TiO2 (titanium(IV) oxide) (#205), cell parameters taken from SnO2
functional: AM05+SOC
calculated band gap: 1.13 eV
lab value: unstrained TiO2 (phase not stated): band gap = 3.0 eV (298 K)

B6N5P (#8)
functional: GFN1-xTB (tight binding)
volume: 10.6 Å³ per atom

MnZnO2 (Pmc21), -2% biaxial strain in the (001) plane
functional: DFT (PBE)
longest distance from O to its first shell of neighbours: 2.056 Å
strain normal to the (001) plane: 2.192 %

ordered Mg0.25Zn0.75O (#156), -1.2% biaxial strain parallel to (11-20)
functional: DFT (PBEsol)
lattice constant a: 3.228 Å
lattice constant c: 10.22 Å
density: 5.054 g/cm³
mean distance to the nearest neighbour: 1.964 Å
shortest distance from Mg to its first shell of neighbours: 1.954 Å
longest distance from Mg to its first shell of neighbours: 1.979 Å